Computed values

crystal	theory	result
oxygen on a monolayer of Mo on Pd(111) at +1.5% strain	RPA (GPAW)	oxygen adsorption energy (θ = 1/4 ML) -4.17 eV; adsorption energy E_ads of the O added between 1/4 and 1/2 ML -4.33 eV; adsorption energy E_ads of the O added between 1/2 and 1 ML -3.94 eV
O/Al(111) at -4.9% strain	the mean of r²SCAN and BEEF-vdW	oxygen adsorption energy (θ = 1/4 ML) -4.35 eV; adsorption energy E_ads of the O added between 1/4 and 1/2 ML -4.32 eV; adsorption energy E_ads of the O added between 1/2 and 1 ML -4.57 eV; change in work function at a coverage of 1/4 monolayer 0.09 eV; swap energy of the two topmost layers of the oxygen-covered surface 0.00 eV/atom
Σ5 twist (100) grain boundary in Cu with S in hole 1 and O in hole 2 and O for its tight atom	PET-MAD (a learned potential)	segregation energy normalised per defect -0.222 eV; GB energy 0.487 J m⁻²; excess volume V_ex 1.18 Å
As hopping along Si²⁺-O-Si⁴⁺ at a Si(111)/SiO2 interface, model A (across 5: Si-O-Si 130°) at +0.4% strain	PET-MAD (a learned potential)	formation energy E_f relative to the atom in bulk crystalline Si 3.45 eV; energy after the jump minus energy before 0.0266 eV
a Σ13(510) grain boundary in W with B in hole 1 and Si for its roomy atom	DFT (r2SCAN)	segregation energy normalised per defect -1.67 eV; excess volume V_ex 1.11 Å; grain boundary specific resistivity 1.257 fΩ m²
Σ3(112) GB of Mo with C_i at site 1 and S_Mo at the loose site (3× cell)	PET-MAD (a learned potential)	segregation energy normalised per defect -0.834 eV; GB energy -0.146 J m⁻²; excess volume V_ex 0.577 Å
P dopant occupying Si site 1 in plane 1 of an amorphous Pt0.50Si0.50 contact to Si (2 Pt and 2 Si nearest neighbors, sample 2)	r²SCAN (VASP, relaxed)	dopant segregation energy referenced to the bulk -0.82 eV; electron barrier height shift -0.136 eV; added volume ΔV from the dopant 0.965 Å3
2-fold supercell of the Σ5(310) GB in Cu containing S at interstitial position 1	r²SCAN (our DFT code, relaxing)	segregation energy normalised per defect -0.739 eV; GB energy 0.683 J m⁻²; excess volume V_ex 0.593 Å; grain boundary specific resistivity 0.4543 fΩ m²
Ru(11-24) GB with C_Ru at the compressed site	DFT (r2SCAN)	segregation energy normalised per defect -0.755 eV; GB energy 1.57 J m⁻²; excess volume V_ex 0.411 Å; grain boundary specific resistivity 0.7488 fΩ m²
oxygen on Mo(110), after 10 L of O2 at 300 K	kinetic Monte Carlo on the mean of r²SCAN and BEEF-vdW	O coverage 0.65 ML
sample 1 of the Si/amorphous Ti0.50Si0.50 junction with Si replaced by Al at site 7 of the film (neighbour shell of 6 Ti and 2 Si)	a tunnelling model on HSE06 with spin–orbit coupling	log10 of the specific contact resistivity in Ω·cm² -8.03
Se_Si in the film at the a-Ti0.50Si0.50/Si interface (wide sample 4, site 5, coordination: 6 Ti, 2 Si)	a tunnelling model on HSE06 with spin–orbit coupling	log10 of the specific contact resistivity in Ω·cm² -9.22